We ran HSE06 on a missing Cd atom (v$_{\mathrm{Cd}}$) in SnCd$_{2}$SiP$_{4}$ [I$\bar{4}$] (Wyckoff 2c, x = 0, y = 0.5, z = 0.25) and found that its trap level E$_{t}$ − E$_{v}$ (1-/2-) is 0.68 eV and its trap depth E$_{c}$ − E$_{t}$ (1-/2-) is 1.28 eV.
When substitutional F on the Se site (F$_{\mathrm{Se}}$) in Bi$_{2}$Sr$_{2}$O$_{2}$Se$_{3}$ [C2/m] (Wyckoff site 4i, x = 0.37, y = 0, z = 0.29) is calculated with HSE06, the trap level E$_{t}$ − E$_{v}$ (1+/1-) is 1.09 eV and the trap depth E$_{c}$ − E$_{t}$ (1+/1-) is 0.60 eV.
When a C–N defect pair (C$_{\mathrm{O}}$–N$_{\mathrm{O}}$) in alpha-quartz silicon(IV) oxide is calculated with r2SCAN (remark: C_O–N_O(-1) has rearranged away from the named sites; C_O–N_O(-1) may not be converged), the trap level E$_{t}$ − E$_{v}$ (0/1-) is 4.45 eV.
We ran HSE06 on a missing Sn atom (v$_{\mathrm{Sn}}$) in SnBeAsP [I2$_{1}$2$_{1}$2$_{1}$] and found that its trap level E$_{t}$ − E$_{v}$ (1+/0) is 0.16 eV and its trap depth E$_{c}$ − E$_{t}$ (1+/0) is 1.22 eV.
When substitutional F on the S site (F$_{\mathrm{S}}$) in ZnMg$_{2}$S$_{3}$ [Cc] (Wyckoff site 4a, x = 0.38, y = 0.24, z = 0.62) is calculated with r2SCAN with HSE06 band edges, the trap level E$_{t}$ − E$_{v}$ (1+/0) is 3.27 eV, the trap depth E$_{c}$ − E$_{t}$ (1+/0) is 0.83 eV, the trap level E$_{t}$ − E$_{v}$ (0/1-) is 3.28 eV and the trap depth E$_{c}$ − E$_{t}$ (0/1-) is 0.82 eV.
We ran HSE06 on a P antisite on the Zn site (P$_{\mathrm{Zn}}$) in ZnNaP [P4/nmm] (remark: further charges may be stable) and found that its trap level E$_{t}$ − E$_{v}$ (1-/3-) is 1.48 eV and its trap depth E$_{c}$ − E$_{t}$ (1-/3-) is 0.29 eV.
We ran r2SCAN on a substitutional N atom (N$_{\mathrm{Ge}}$) in diamond-cubic germanium [Fd$\bar{3}$m] and found that its trap level E$_{t}$ − E$_{v}$ (1+/0) is 0.06 eV and its trap level E$_{t}$ − E$_{v}$ (0/1-) is 0.24 eV.
We ran r2SCAN on a W–vacancy defect pair (W$_{\mathrm{Hf}}$–v$_{\mathrm{O}}$) in ordered Hf$_{0.5}$Zr$_{0.5}$O$_{2}$ [Pc] (compositionally ordered alloy) (remark: some electrons of W_Hf–v_O(-3) may be the host's own) and found that its trap level E$_{t}$ − E$_{v}$ (2-/3-) is 4.08 eV.
We ran r2SCAN on Au on Si's site next to B on Si's site in diamond cubic Si [Fd-3m] and found that its trap level E$_{t}$ − E$_{v}$ (1+/0) is 0.14 eV, its trap level E$_{t}$ − E$_{v}$ (0/1-) is 0.41 eV and its trap level E$_{t}$ − E$_{v}$ (1-/2-) is 0.90 eV.
When a Cl–H defect pair (Cl$_{\mathrm{O}}$–H$_{\mathrm{i}}$) in monoclinic zirconium(IV) oxide [P2$_{1}$/c] is calculated with HSE06 (remark: at or just beyond a band edge in HSE06), the trap level E$_{t}$ − E$_{v}$ (1-/2-) is 5.21 eV and the trap depth E$_{c}$ − E$_{t}$ (1-/2-) is 0.00 eV.
We ran r2SCAN with HSE06 band edges on an interstitial H atom (H$_{\mathrm{i}}$) in half-Heusler BiNiSc (remark: further charges may be stable) and found that its trap level E$_{t}$ − E$_{v}$ (1+/1-) is 0.20 eV and its trap depth E$_{c}$ − E$_{t}$ (1+/1-) is 0.06 eV.
When substitutional K on the Ba site (K$_{\mathrm{Ba}}$) in double perovskite barium indium tantalate is calculated with r2SCAN with HSE06 band edges, the trap level E$_{t}$ − E$_{v}$ (0/1-) is 0.63 eV and the trap depth E$_{c}$ − E$_{t}$ (0/1-) is 5.25 eV.